Calculated properties

With rev-vdW-DF2, we obtain for HfTiTa<sub>2</sub>Si<sub>8</sub> (hafnium titanium tantalum silicide) [P2, no. 3] a density of states within about 0.4 eV of the Fermi level of 0.282 states/eV per atom.